| crystal | symmetry | system | method | remark | result | observed |
|---|---|---|---|---|---|---|
| Pt2YCa | #123 | -1.5% axial strain in the [001] direction | PBEsol | - | N(E) within ~0.2 eV of E_F 0.411 states/eV per atom; Fermi velocity averaged over the Fermi surface 7.200 10⁵ m/s; elastic strain energy 1.111 meV/atom; stress along the uniaxial loading direction (positive for tension) -1.280 GPa | - |
| Sc4As3Te | Cmmm | - | PBEsol | - | volume per atom 20.9 Å3/atom | - |
| matlockite-type BiOI | - | - | HSE06+D3(BJ) | - | calculated minimum vertical band gap 2.650 eV | smallest direct gap 1.94 eV (298 K, optical absorption) |
| SrYPt2Zn2 | P-3m1 | - | r2SCAN | - | lowest ω_opt(Γ) (< 0 if imaginary) 64.35 cm⁻¹ | - |
| AgCa2O6I | #146 | +1.5% axial strain in the [1-100] direction | GW (G0W0@HSE06) | - | calculated E_g 3.93 eV | - |
| ordered VW0.5Mo0.5 | #225 | - | r2SCAN | - | N(E) within ~0.2 eV of E_F 0.782 states/eV per atom; Fermi velocity averaged over the Fermi surface 5.866 10⁵ m/s | - |
| ordered Mg0.5Hg0.5SnAsP | #5 | - | PBEsol | - | volume per atom 26.3 Å3/atom | - |
| PbSn2Si | #156 | at p = 4.5 GPa | HSE06 | without LO-TO splitting | maximum zone-center phonon frequency (no LO-TO splitting) 454 cm⁻¹ | - |
| AgFr2AsCl6 | #225 | under biaxial strain of +2.4% in the (001) plane | r2SCAN | - | lowest ω_opt(Γ) (< 0 if imaginary) 29.71 cm⁻¹; direction-averaged optical dielectric constant 4.375; zero-frequency electronic refractive index (directional average) 2.092; birefringence Δn (n_e − n_o) 0.079 | - |
| WNiO4 | #13 | under biaxial strain of +3% in the (100) plane | BLYP+U | not the ground state | net magnetization 0.33 μ_B/atom | - |
| W5Cr3 | #229 | - | HSE06 | - | lowest ω_opt(Γ) (< 0 if imaginary) 108.9 cm⁻¹ | - |
| In4Se2S | #166 | at p = 1.5 GPa | rVV10 | - | volume per atom 26.0 Å3/atom | - |
| CaCsBr3 | #127 | - | r2SCAN | - | E_f -2.37 eV/atom | - |
| WV4Ti | #216 | - | r2SCAN | - | lattice constant a 6.999 angstrom; ρ 8.437 g/cm^3; average nearest-neighbor distance 2.613 angstrom; minimum distance from Ti to its nearest neighbors 2.901 angstrom; longest Ti–neighbour distance in the first coordination sphere 3.031 angstrom | - |
| AlZnIrTi | #216 | - | PET-OMat-S (machine-learned potential) | - | lowest ω_opt(Γ) (< 0 if imaginary) 113.0 cm⁻¹ | - |
| ScMgRbCl6 | #149 | - | r2SCAN | - | volume per atom 29.9 Å3/atom | - |